Formula	Space group	Case	Method	Remark	Result
wurtzite AlN	P63mc	Hf on Al's site next to a vacancy of N, net spin 1 μB at charge +3 and 0 μB at charge +2	DFT-r2SCAN	the pair isn't bound at some charges; one charge would lose its carrier to a band; such values missed their lab check	relaxation energy (charge +3, from the geometry of charge +2) 0.90 eV; Huang Rhys factor (charge +3, from the geometry of charge +2) 27; effective phonon energy (charge +3, along the +3/+2 configuration coordinate) 28 meV; relaxation energy (charge +2, from the geometry of charge +3) 1.04 eV; Huang Rhys factor (charge +2, from the geometry of charge +3) 27; effective phonon energy (charge +2, along the +3/+2 configuration coordinate) 33 meV
elemental silicon-I	-	Te-Te pair (Te(Si)–Te(Si)), net spin 1 μB at charge +1 and 0 μB at charge 0	HISS	depends on the cell's size; such values missed their lab check	relaxation energy (charge +1, from the geometry of charge 0) 0.01 eV; Huang Rhys factor (charge +1, from the geometry of charge 0) 1.2; effective phonon energy (charge +1, along the +1/0 configuration coordinate) 12 meV; relaxation energy (charge 0, from the geometry of charge +1) 0.01 eV; Huang Rhys factor (charge 0, from the geometry of charge +1) 1.1; effective phonon energy (charge 0, along the +1/0 configuration coordinate) 11 meV
beta-Ga2O3	C2/m	Mg on Ga's site next to a vacancy of Ga, on the Ga site with 4 O neighbours at a mean 1.84 Å and the Ga site with 6 O neighbours at a mean 2.00 Å, net spin 2 μB at charge -2 and 1 μB at charge -3, in a metastable form at charge -3	DD-r2SCAN	the pair isn't bound at some charges; its two charges lie on unlike sites; such values missed their lab check	relaxation energy (charge -2, from the geometry of charge -3) 1.34 eV; Huang Rhys factor (charge -2, from the geometry of charge -3) 31; effective phonon energy (charge -2, along the -2/-3 configuration coordinate) 38 meV; relaxation energy (charge -3, from the geometry of charge -2) 1.38 eV; Huang Rhys factor (charge -3, from the geometry of charge -2) 30; effective phonon energy (charge -3, along the -2/-3 configuration coordinate) 41 meV
β-Si3N4	P63/m	Ge on Si's site next to Hf on Si's site, net spin 1 μB at charge -1 and 0 μB at charge -2, in a metastable form at charge -2	HISS	one charge is never the lowest (negative U); such values missed their lab check	relaxation energy (charge -1, from the geometry of charge -2) 1.72 eV; Huang Rhys factor (charge -1, from the geometry of charge -2) 33; effective phonon energy (charge -1, along the -1/-2 configuration coordinate) 48 meV; relaxation energy (charge -2, from the geometry of charge -1) 1.31 eV; Huang Rhys factor (charge -2, from the geometry of charge -1) 23; effective phonon energy (charge -2, along the -1/-2 configuration coordinate) 52 meV
hexagonal boron nitride	-	B monovacancy (V(B)), net spin 1 μB at charge 0 and 2 μB at charge -1	DD-r2SCAN	may be a broken-symmetry spin state; such values missed their lab check	relaxation energy (charge 0, from the geometry of charge -1) 0.49 eV; Huang Rhys factor (charge 0, from the geometry of charge -1) 5.8; effective phonon energy (charge 0, along the 0/-1 configuration coordinate) 71 meV; relaxation energy (charge -1, from the geometry of charge 0) 0.48 eV; Huang Rhys factor (charge -1, from the geometry of charge 0) 5.9; effective phonon energy (charge -1, along the 0/-1 configuration coordinate) 70 meV
bixbyite diindium trioxide	-	Se-on-O substitution (Se(O)), net spin 0 μB at charge +2 and 1 μB at charge +1	DD-r2SCAN	one charge is never the lowest (negative U); such values missed their lab check	relaxation energy (charge +2, from the geometry of charge +1) 1.95 eV; Huang Rhys factor (charge +2, from the geometry of charge +1) 53; effective phonon energy (charge +2, along the +2/+1 configuration coordinate) 35 meV; effective phonon energy (charge +1, along the +2/+1 configuration coordinate) 22 meV
α-quartz silicon(IV) oxide	-	oxygen divacancy (V(O)–V(O)), net spin 1 μB at charge +1 and 0 μB at charge 0, in a metastable form at charge +1	HISS	one charge is never the lowest (negative U); such values missed their lab check	relaxation energy (charge +1, from the geometry of charge 0) 1.84 eV; Huang Rhys factor (charge +1, from the geometry of charge 0) 38; effective phonon energy (charge +1, along the +1/0 configuration coordinate) 42 meV; relaxation energy (charge 0, from the geometry of charge +1) 2.39 eV; Huang Rhys factor (charge 0, from the geometry of charge +1) 37; effective phonon energy (charge 0, along the +1/0 configuration coordinate) 60 meV
cubic red copper oxide (Cu2O)	Pn-3m	interstitial H (H(i)), net spin 0 μB at charge +1 and 1 μB at charge 0, in a metastable form at charge 0	DFT-HSE06	from an extrapolated curve; such values missed their lab check	relaxation energy (charge 0, from the geometry of charge +1) 0.76 eV
monoclinic hafnium(IV) oxide	P2_1/c	Ti-N pair (Ti(Hf)–N(i)), net spin 0 μB at charge -1 and 1 μB at charge -2, in a metastable form at charge -1	DFT-r2SCAN	one charge is never the lowest (negative U); such values missed their lab check	relaxation energy (charge -1, from the geometry of charge -2) 0.84 eV; Huang Rhys factor (charge -1, from the geometry of charge -2) 16; effective phonon energy (charge -1, along the -1/-2 configuration coordinate) 45 meV; relaxation energy (charge -2, from the geometry of charge -1) 0.84 eV; Huang Rhys factor (charge -2, from the geometry of charge -1) 16; effective phonon energy (charge -2, along the -1/-2 configuration coordinate) 43 meV
zinc-blende gallium monoarsenide	F-43m	Be-vacancy pair (Be(Ga)–V(As)), net spin 1 μB at charge +1 and 0 μB at charge 0, in a metastable form at charge +1 and 0	DFT-r2SCAN	one charge is never the lowest (negative U); one charge would lose its carrier to a band; such values missed their lab check	relaxation energy (charge 0, from the geometry of charge +1) 0.69 eV
alpha-aluminum(III) oxide	R-3c	Ge-on-Al substitution (Ge(Al)), net spin 0 μB at charge +1 and 1 μB at charge 0	DFT-HSE06	one charge is never the lowest (negative U); such values missed their lab check	relaxation energy (charge +1, from the geometry of charge 0) 2.05 eV; Huang Rhys factor (charge +1, from the geometry of charge 0) 29; effective phonon energy (charge +1, along the +1/0 configuration coordinate) 66 meV; relaxation energy (charge 0, from the geometry of charge +1) 1.99 eV; Huang Rhys factor (charge 0, from the geometry of charge +1) 30; effective phonon energy (charge 0, along the +1/0 configuration coordinate) 62 meV
3C-SiC	F-43m	Co on Si's site, net spin 0 μB at charge +1 and 1 μB at charge 0	HISS	such values missed their lab check	relaxation energy (charge +1, from the geometry of charge 0) 0.30 eV; Huang Rhys factor (charge +1, from the geometry of charge 0) 4.7; effective phonon energy (charge +1, along the +1/0 configuration coordinate) 56 meV; relaxation energy (charge 0, from the geometry of charge +1) 0.32 eV; Huang Rhys factor (charge 0, from the geometry of charge +1) 4.7; effective phonon energy (charge 0, along the +1/0 configuration coordinate) 60 meV
α-gallium mononitride	-	Be-Sc pair (Be(Ga)–Sc(Ga)), net spin 1 μB at charge 0 and 0 μB at charge -1	DD-r2SCAN	from an extrapolated curve; such values missed their lab check	relaxation energy (charge 0, from the geometry of charge -1) 1.12 eV; Huang Rhys factor (charge 0, from the geometry of charge -1) 29
argutite (germanium(IV) oxide)	-	N-on-O substitution (N(O)), net spin 0 μB at charge +5 and 1 μB at charge +4, in a metastable form at charge +4	DFT-r2SCAN	it has rearranged away from the named sites; the same atoms are lower as another defect; an unsure charge correction; from an extrapolated curve; such values missed their lab check	relaxation energy (charge +4, from the geometry of charge +5) 0.99 eV; Huang Rhys factor (charge +4, from the geometry of charge +5) 21
hexagonal La2O3	P-3m1	interstitial O, net spin 0 μB at charge 0 and 1 μB at charge -1, in a metastable form at charge -1	DD-r2SCAN	one charge is never the lowest (negative U); such values missed their lab check	relaxation energy (charge 0, from the geometry of charge -1) 1.06 eV; Huang Rhys factor (charge 0, from the geometry of charge -1) 31; effective phonon energy (charge 0, along the 0/-1 configuration coordinate) 29 meV; effective phonon energy (charge -1, along the 0/-1 configuration coordinate) 28 meV
wurtzite zinc monoxide	P6_3mc	oxygen–zinc divacancy (V(O)–V(Zn)), net spin 1 μB at charge +1 and 0 μB at charge 0	DFT-r2SCAN	one charge would lose its carrier to a band; such values missed their lab check	relaxation energy (charge +1, from the geometry of charge 0) 0.26 eV; Huang Rhys factor (charge +1, from the geometry of charge 0) 5.1; effective phonon energy (charge +1, along the +1/0 configuration coordinate) 23 meV; relaxation energy (charge 0, from the geometry of charge +1) 0.28 eV; Huang Rhys factor (charge 0, from the geometry of charge +1) 5.6; effective phonon energy (charge 0, along the +1/0 configuration coordinate) 27 meV
rhombohedral perovskite lanthanum aluminium oxide	-	Co-on-Al substitution (Co(Al)), net spin 0 μB at charge 0 and 1 μB at charge -1, in a metastable form at charge -1	DFT-r2SCAN	a lower electronic state was found; such values missed their lab check	relaxation energy (charge 0, from the geometry of charge -1) 1.17 eV; Huang Rhys factor (charge 0, from the geometry of charge -1) 22; effective phonon energy (charge 0, along the 0/-1 configuration coordinate) 48 meV; relaxation energy (charge -1, from the geometry of charge 0) 1.21 eV; Huang Rhys factor (charge -1, from the geometry of charge 0) 23; effective phonon energy (charge -1, along the 0/-1 configuration coordinate) 47 meV
tetragonal strontium titanium trioxide	-	Au-on-Ti substitution (Au(Ti)), net spin 0 μB at charge -1 and 1 μB at charge -2	HISS	one charge is never the lowest (negative U); depends on the cell's size; may include a distortion of the host itself; such values missed their lab check	relaxation energy (charge -1, from the geometry of charge -2) 1.39 eV; Huang Rhys factor (charge -1, from the geometry of charge -2) 36; effective phonon energy (charge -1, along the -1/-2 configuration coordinate) 33 meV; relaxation energy (charge -2, from the geometry of charge -1) 1.45 eV; Huang Rhys factor (charge -2, from the geometry of charge -1) 38; effective phonon energy (charge -2, along the -1/-2 configuration coordinate) 33 meV
cubic BAs	F-43m	Fe on B's site, net spin 5 μB at charge 0 and 4 μB at charge -1	DFT-HSE06	the spin is unsure; such values missed their lab check	relaxation energy (charge 0, from the geometry of charge -1) 0.04 eV; Huang Rhys factor (charge 0, from the geometry of charge -1) 1.1; effective phonon energy (charge 0, along the 0/-1 configuration coordinate) 36 meV; relaxation energy (charge -1, from the geometry of charge 0) 0.04 eV; Huang Rhys factor (charge -1, from the geometry of charge 0) 1.1; effective phonon energy (charge -1, along the 0/-1 configuration coordinate) 36 meV
HfSiO4	I41/amd	N on O's site, net spin 2 μB at charge +3 and 1 μB at charge +2, in a metastable form at charge +2	DFT-HSE06	one charge is never the lowest (negative U); the same atoms are lower as another defect; the spin is unsure; such values missed their lab check	relaxation energy (charge +3, from the geometry of charge +2) 1.64 eV; Huang Rhys factor (charge +3, from the geometry of charge +2) 54; effective phonon energy (charge +3, along the +3/+2 configuration coordinate) 26 meV; relaxation energy (charge +2, from the geometry of charge +3) 1.98 eV; Huang Rhys factor (charge +2, from the geometry of charge +3) 47; effective phonon energy (charge +2, along the +3/+2 configuration coordinate) 38 meV
rutile titanium(IV) oxide	P4_2/mnm	Os-on-Ti substitution (Os(Ti)), net spin 1 μB at charge +3 and 2 μB at charge +2	DFT-r2SCAN	depends on the cell's size; such values missed their lab check	relaxation energy (charge +3, from the geometry of charge +2) 0.64 eV; Huang Rhys factor (charge +3, from the geometry of charge +2) 11; effective phonon energy (charge +3, along the +3/+2 configuration coordinate) 48 meV; relaxation energy (charge +2, from the geometry of charge +3) 0.62 eV; Huang Rhys factor (charge +2, from the geometry of charge +3) 10; effective phonon energy (charge +2, along the +3/+2 configuration coordinate) 48 meV
MgO	Fm-3m	vacancy of O, net spin 0 μB at charge +2 and 1 μB at charge +1	DFT-r2SCAN	such values missed their lab check	relaxation energy (charge +2, from the geometry of charge +1) 1.18 eV; Huang Rhys factor (charge +2, from the geometry of charge +1) 18; effective phonon energy (charge +2, along the +2/+1 configuration coordinate) 58 meV; relaxation energy (charge +1, from the geometry of charge +2) 1.22 eV; Huang Rhys factor (charge +1, from the geometry of charge +2) 18; effective phonon energy (charge +1, along the +2/+1 configuration coordinate) 60 meV
wurtzite beryllium monoxide	-	Li-on-Be substitution (Li(Be)), net spin 1 μB at charge 0 and 0 μB at charge -1	DD-r2SCAN	such values missed their lab check	relaxation energy (charge 0, from the geometry of charge -1) 1.47 eV; Huang Rhys factor (charge 0, from the geometry of charge -1) 16; effective phonon energy (charge 0, along the 0/-1 configuration coordinate) 82 meV; relaxation energy (charge -1, from the geometry of charge 0) 1.75 eV; Huang Rhys factor (charge -1, from the geometry of charge 0) 16; effective phonon energy (charge -1, along the 0/-1 configuration coordinate) 101 meV
cubic diamond (carbon)	-	interstitial N (N(i)), net spin 1 μB at charge 0 and 0 μB at charge -1	DFT-HSE06	such values missed their lab check	relaxation energy (charge 0, from the geometry of charge -1) 0.06 eV; Huang Rhys factor (charge 0, from the geometry of charge -1) 0.65; effective phonon energy (charge 0, along the 0/-1 configuration coordinate) 92 meV; relaxation energy (charge -1, from the geometry of charge 0) 0.06 eV; Huang Rhys factor (charge -1, from the geometry of charge 0) 0.64; effective phonon energy (charge -1, along the 0/-1 configuration coordinate) 91 meV
InGaZnO4	P2/m	Al on Ga's site next to a vacancy of Ga, with its cations ordered, net spin 1 μB at charge 0 and 0 μB at charge -1	DFT-HSE06	one charge is never the lowest (negative U); such values missed their lab check	relaxation energy (charge 0, from the geometry of charge -1) 1.39 eV; Huang Rhys factor (charge 0, from the geometry of charge -1) 52; effective phonon energy (charge 0, along the 0/-1 configuration coordinate) 24 meV; relaxation energy (charge -1, from the geometry of charge 0) 1.58 eV; Huang Rhys factor (charge -1, from the geometry of charge 0) 59; effective phonon energy (charge -1, along the 0/-1 configuration coordinate) 24 meV
zinc-blende gallium monophosphide	F-43m	Ir-on-Ga substitution (Ir(Ga)), net spin 1 μB at charge +1 and 0 μB at charge 0	DFT-HSE06	the spin is unsure; such values missed their lab check	relaxation energy (charge +1, from the geometry of charge 0) 0.25 eV; Huang Rhys factor (charge +1, from the geometry of charge 0) 26; effective phonon energy (charge +1, along the +1/0 configuration coordinate) 9 meV; relaxation energy (charge 0, from the geometry of charge +1) 0.25 eV; Huang Rhys factor (charge 0, from the geometry of charge +1) 17; effective phonon energy (charge 0, along the +1/0 configuration coordinate) 13 meV
alpha-calcium difluoride	-	Y-on-Ca substitution (Y(Ca)), net spin 1 μB at charge 0 and 0 μB at charge -1, in a metastable form at charge 0	DD-r2SCAN	one charge is never the lowest (negative U); a lower electronic state was found; such values missed their lab check	relaxation energy (charge 0, from the geometry of charge -1) 1.48 eV; Huang Rhys factor (charge 0, from the geometry of charge -1) 38; effective phonon energy (charge 0, along the 0/-1 configuration coordinate) 32 meV; relaxation energy (charge -1, from the geometry of charge 0) 1.45 eV; Huang Rhys factor (charge -1, from the geometry of charge 0) 37; effective phonon energy (charge -1, along the 0/-1 configuration coordinate) 33 meV
zinc-blende aluminium arsenide	-	As monovacancy (V(As)), net spin 1 μB at charge 0 and 0 μB at charge -1	HISS	one charge is never the lowest (negative U); such values missed their lab check	relaxation energy (charge 0, from the geometry of charge -1) 0.57 eV; Huang Rhys factor (charge 0, from the geometry of charge -1) 34; effective phonon energy (charge 0, along the 0/-1 configuration coordinate) 16 meV; relaxation energy (charge -1, from the geometry of charge 0) 0.64 eV; Huang Rhys factor (charge -1, from the geometry of charge 0) 29; effective phonon energy (charge -1, along the 0/-1 configuration coordinate) 22 meV
HfZrO4	Pc	Sb on Hf's site, net spin 1 μB at charge -2 and 0 μB at charge -3, in a metastable form at charge -2	DD-r2SCAN	one charge is never the lowest (negative U); the same atoms are lower as another defect; such values missed their lab check	relaxation energy (charge -2, from the geometry of charge -3) 0.97 eV; Huang Rhys factor (charge -2, from the geometry of charge -3) 44; effective phonon energy (charge -2, along the -2/-3 configuration coordinate) 17 meV; relaxation energy (charge -3, from the geometry of charge -2) 1.27 eV; Huang Rhys factor (charge -3, from the geometry of charge -2) 50; effective phonon energy (charge -3, along the -2/-3 configuration coordinate) 21 meV
monoclinic ZrO2	P21/c	interstitial Zr, net spin 0 μB at charge +4 and 1 μB at charge +3	DFT-r2SCAN	such values missed their lab check	relaxation energy (charge +4, from the geometry of charge +3) 0.78 eV; Huang Rhys factor (charge +4, from the geometry of charge +3) 15; effective phonon energy (charge +4, along the +4/+3 configuration coordinate) 43 meV; relaxation energy (charge +3, from the geometry of charge +4) 0.78 eV; Huang Rhys factor (charge +3, from the geometry of charge +4) 15; effective phonon energy (charge +3, along the +4/+3 configuration coordinate) 43 meV
sinoite (disilicon dinitride oxide)	-	Cu-on-Si substitution (Cu(Si)), net spin 4 μB at charge +1 and 3 μB at charge 0	DFT-HSE06	such values missed their lab check	relaxation energy (charge +1, from the geometry of charge 0) 0.71 eV; Huang Rhys factor (charge +1, from the geometry of charge 0) 11; effective phonon energy (charge +1, along the +1/0 configuration coordinate) 49 meV; relaxation energy (charge 0, from the geometry of charge +1) 0.76 eV; Huang Rhys factor (charge 0, from the geometry of charge +1) 12; effective phonon energy (charge 0, along the +1/0 configuration coordinate) 52 meV